Computed values

[PW6B95-D3(BJ)//ωB97X-D3(BJ)] oxidative addition IrCl(CO)2(g) + CH3OH(g) → IrH(CH3O)Cl(CO)2(g) (remark: the same calculation in ωB97M-V missed its lab check on transition metals' reaction enthalpies): ΔH_r(T = 298 K) = -27.3 kJ mol⁻¹
[r2SCAN+rVV10] pristine Ru(0001), band of the antisymmetric deformation of CH3 bonded to In (4 modes per cell) at the reacting site after the step InMe3 → InMe2* + Me*, cell area 1.0 nm² (remark: not checked against measurements; the product may have lower forms): I_IR per cell (E ⊥ surface) = 0.0 km/mol
[PBEsol + non-self-consistent spin-orbit coupling] platinum (Pt) (space group Fm-3m, cubic), unsupported (111) film with a thickness of 1.13 nm, made, slab of 5 atomic layers, ordered Cl adlayer (7.5 atoms/nm²) on the top surface, 300 K, transport along [10-1] (remark: not checked against measurements; the adsorbed atoms are so close that they probably repel and overlap): ballistic conductance per unit width = 18.1 G₀/nm, conductance per unit cross-section in the ballistic limit = 1.24 ×10¹⁵ S/m², per-area ballistic conductance ratio (G/A)/(G/A)_bulk = 0.703, ratio of electrical conductivity to that of the bulk for a common constant relaxation time = 0.465, ballistic conductance normalized to the clean-film value in the same crystallographic direction = 0.791
[rev-vdW-DF2] amorphous InGaZnO4 with 6.9 OH per nm², band of the bend of OH bonded to Sn (one mode per cell) at the reacting site after the step O-SnMe3* + H2O → O-SnMe2(OH)* + CH4 (earlier: SnMe4 binds at O-H and loses Me as CH4), 1.2 nm² cell (remark: not checked against measurements; one small patch, and a learned potential made the glass; the product may have lower forms): I_IR per cell (E ⊥ surface) = 1.2 km/mol
[HSE06] h-BN (space group P63/mmc), Mg on B's site, at the measured lattice, charge +1, spin 1, about C3v symmetry, nucleus: B with 3 N at 1.44 to 1.45 Å, 3.82 Å from the atom with the most spin, mean of 3 alike (remark: in a test radical the isotropic part was over 25% off the all-electron value): A(¹¹B) principal value (smallest in magnitude) = -0.34 MHz, intermediate-magnitude principal value of A(¹¹B) = -0.91 MHz, largest-magnitude principal value of the ¹¹B hyperfine tensor = -1.28 MHz, core-polarization correction to the ¹¹B Fermi-contact hyperfine coupling = 0.12 MHz
[LAK on r2SCAN geometries] amorphous gallium zinc oxide with an atomic Ga:Zn ratio of 2:1, Ga atom (bonded to 4 O; 3.17 Å from the defect) at an O vacancy with one H 3.5 Å away (charge -1; as H on metal; the missing O was bonded to 2 Ga and 1 Zn; the metals nearest to the vacant site are Ga at 1.3 Å, Ga at 1.8 Å, Zn at 2.1 Å, Ga at 3.2 Å and Ga at 3.5 Å) (remark: such values missed their lab check; a learned potential made the glass; metals trap two of the electrons): ⁷¹Ga quadrupolar coupling constant C_Q = 30.7 MHz
[r2SCAN] amorphous indium zinc oxide with an atomic In:Zn ratio of 5:1, In atom (bonded to 6 O; 3.54 Å from the defect) at an O vacancy holding one H (charge +1; as H on metal; the missing O was bonded to 4 In; nearest metals In at 2.1 Å, In at 2.2 Å, In at 2.2 Å, In at 2.4 Å and In at 3.8 Å) (remark: such values missed their lab check, which had only other elements; a learned potential made the glass; includes a lasting rearrangement of the glass; the sign means little, as η is near 1): nuclear quadrupole interaction constant C_Q(¹¹⁵In) = -89 MHz, asymmetry η_Q of the quadrupole coupling tensor = 0.93
[HSE06-D3(BJ)//r2SCAN+rVV10] Al2O3 (amorphous, clean surface), etch step *AlCl + HCl(g) → *AlCl-Cl + H (on 1 Cl) (HCl splitting its H-Cl bond; once the site has reacted with 1 HCl), one Al whose initial neighbour distances are O 1.71, O 1.79, O 1.82, Cl 2.11 Å, in a 1.11 nm² cell (remark: not checked against measurements; one patch of a glass that a learned potential made; other bonds change too; the product isn't quite the equation's): ΔE_rxn from isolated reactants to product = -0.42 eV
[TASK on r2SCAN+rVV10 geometries] shorted metal-ferroelectric-metal structure of Pca2_1 ZrO2(001) with Mo(110) as top and bottom electrodes, 8 cation planes thick, bcc Mo strained to fit the film, abrupt single-domain model, polarization counted from cubic fluorite, with 1/2 F added for each outermost cation at its top interface, polarized away from the top interface (remark: the same calculation in HSE06 missed its lab check): n-type SBH (polarization away from the interface) = 1.74 eV, n-type SBH (polarization into the interface) = 1.70 eV, p-type SBH (polarization away from the interface) = 3.39 eV, hole SBH at the interface on the head side of the polarization vector = 3.42 eV
[r2SCAN] CdTe (F-43m) with Na on 3.12% of the Cd sites (4.5×10²⁰ cm⁻³), periodic array of neutral dopants, at the undoped r2SCAN+rVV10 lattice, no spin-orbit coupling (remark: the same calculation in HSE06 missed its lab check): calculated host band gap change from the same number of free holes alone (jellium countercharge, no dopant atoms) = 0.014 eV, shift of the absorption edge to higher energy in the dopant-free host with the same number of holes in jellium = 0.261 eV, optical effective mass of the undoped host with the same number of holes in a jellium background = 0.617 m_0, bare plasma energy of the undoped host with the same number of holes in jellium = 1.00 eV
[r2SCAN] Si monovacancy near the interface between Al2O3 and Si(001), 3.0 Å into the Si from interface 2, the lower (001) face of Si against Al2O3, at a site bonded to 4 Si (remark: one site in one model; a nearby site is lower; a lower state of another sort isn't counted; a broken-symmetry spin state; the same calculation in HSE06 missed its lab check): Hubbard U of the defect level, U_eff, with q = 0 as the middle charge state = 0.47 eV
[PBEsol on HSE06 geometries] rutile SnO2 (space group P42/mnm), Ga on Sn's site next to Nb on Sn's site, charge +1, spin 1/2, about Cs symmetry, nucleus: Sn with 6 O at 2.02 to 2.21 Å, 2.21 Å from the atom with the most spin, mean of 2 alike (remark: the isotropic part lacks core polarization): Fermi contact term of the ¹¹⁹Sn hyperfine interaction = 132 MHz, axial component b of the tin-119 hyperfine tensor (A∥ = A_iso + 2b) = 3.52 MHz
[ωB97M-V with measured sublimation enthalpies] reaction Ni(EtCp)2(g) + 14 HCOOH(g) → Ni(s) + 28 CO(g) + 23 H2(g) (remark: this method missed its lab check): ΔH(298 K) of reaction = 21.99 eV
[LAK + defect scattering theory] Al2Ti (space group Cmmm, orthorhombic), vacancy-C pair (V_{Al}–C_{i}), V_Al(4j), a shorter than b (remark: not checked against measurements): Δρ_0,avg/c in the dilute limit = 32.6 μΩ cm per at.%
[r2SCAN on r2SCAN+rVV10 geometries] clean, dimerized Si0.5Ge0.5(100) with p(2x2) dimer buckling, surface Ge atom (bonded to 3 Si, and to In of the adsorbate; 0.3 Å below the adsorbate-free surface's top heavy atom) beside reacted InMe3 (split into CH3In (on Ge and Si), CH3 (on Ge) and CH3 (on Si)), adsorption density 0.82 nm⁻² (remark: one random arrangement of the alloy; other products may be lower): Ge Bader charge (ground state) = -0.40 e, Bader charge of Ge with the core hole (hole charge included) = -0.91 e
[HSE06] aluminium nitride (AlN), Ca-C pair (Ca_{Al}–C_{N}), charge -1, spin 1/2, about C3v symmetry, nucleus: Al with 4 N at 1.87 to 1.89 Å, 4.16 Å from the atom with the most spin, mean of 6 alike: Voronoi spin population of the atom = 0.002 electrons, N_p↑ − N_p↓ in the atom's PAW sphere = 0.001 electrons, atomic d spin population ρ_d (PAW sphere) = 0.001 electrons
[rev-vdW-DF2 on r2SCAN+rVV10 geometries] one Se atom on free-standing graphene with a divacancy rebuilt as three pentagons and three heptagons (remark: barely checked against measurements): E_b (most stable site, vs. free atom, positive when bound) = 1.56 eV
[r2SCAN+rVV10 on r2SCAN geometries] interstitial Li in amorphous HfO2, q = +1, midgap Fermi level, mean over the most stable site in each supercell (remark: not checked against measurements; a learned potential made the glass): solution energy referenced to bulk Li = -2.36 eV, solution energy relative to an isolated Li atom = -3.98 eV
[PBE0-D3(BJ)/SMD//B3LYP-D4] acidic Zr–O hydrolysis (cluster: Zr(OH)3-OZr(OH)3, model for: ZrO2, etchant: aq. H3O⁺), explicit solvation by 2 extra waters, 1 molar etchant, hydrolytic mechanism (remark: this method missed its lab check; the change with temperature is unreliable; the metal has fewer neighbors than in many solids, so may react far more easily than its film; the metal may hold too few waters; ωB97M-V's barriers on metals are below measured ones; forms with a further bridge, which can be much lower, were left out): lg(k/s⁻¹) per bond from Eyring theory at 80 °C and c(etchant) = 1 mol/L = 7.0, lg(k/s⁻¹) per bond from Eyring theory at 160 °C and c(etchant) = 1 mol/L = 8.1
[HSE06 on r2SCAN geometries] amorphous indium gallium oxide with an atomic In:Ga ratio of 1:2, O atom (bonded to 3 In and 1 Ga; 3.68 Å from the defect) at an O vacancy (charge 0; the missing O was bonded to 3 In and 1 Ga; nearest metals In at 1.7 Å, Ga at 2.1 Å, In at 2.3 Å, In at 2.4 Å and Ga at 3.0 Å) (remark: such values missed their lab check; a learned potential made the glass): C_Q(¹⁷O) = 1.57 MHz
[r2SCAN on HSE06 geometries] 4H-carborundum (space group P6_3mc, hexagonal), Si-N pair (Si_{C}–N_{C}), 4H polytype, charge 0, spin 1/2, on the hexagonal site of C and the quasi-cubic site of C, about Cs symmetry, nucleus: Si with 4 C at 1.88 Å, 4.92 Å from the atom with the most spin (remark: this charge is never the stable one): Voronoi spin population of the atom = 0.005 electrons
[RPBE//rev-vdW-DF2] CN* on Al/Ru-terminated RuAl(110), surface cell area 1.01 nm² (remark: not checked against measurements): average formation energy per adsorbate at a coverage of 10.9 nm⁻², relative to gas-phase CH4, NH3 and H2 = 3.17 eV, average formation energy per adsorbate at a coverage of 11.8 nm⁻², relative to gas-phase CH4, NH3 and H2 = 3.37 eV
[ωB97M-V/SMD//B3LYP-D4] Si–Ge bond cleavage in Si(OH)F2-GeH3 (a cluster model of SiGe) by HF2⁻ in aqueous solution, associative alternative to the lowest reaction path identified, at 1 M etchant with 3 more explicit waters (remark: this method missed its lab check; ωB97M-V's barriers for Ge and SiGe are far above those from measured etch rates): activation free energy at 25 °C (largest rise from the reactants or any earlier minimum) = 50.5 kJ mol⁻¹
[collision-limit rate theory on PBE0-D3(BJ)//ωB97X-D3(BJ)] gas-phase protolysis Rh(acac)(cod) + CH3CH(CH3)OH → Rh(CH3CH(CH3)O)(cod) + Hacac, Hacac: acetylacetone (enol), acac: acetylacetonate, cod: 1,5-cyclooctadiene (remark: the same calculation in ωB97M-V missed its lab check on rates; no saddle was found, and the real rate may be far lower): log10 of an upper bound on the high-pressure-limit rate coefficient in cm³ molecule⁻¹ s⁻¹ at 100 °C = -25.4, log10 of an upper bound on the high-pressure-limit rate coefficient in cm³ molecule⁻¹ s⁻¹ at 200 °C = -21.9, log10 of an upper bound on the high-pressure-limit rate coefficient in cm³ molecule⁻¹ s⁻¹ at 300 °C = -19.7, log10 of an upper bound on the high-pressure-limit rate coefficient in cm³ molecule⁻¹ s⁻¹ at 400 °C = -18.0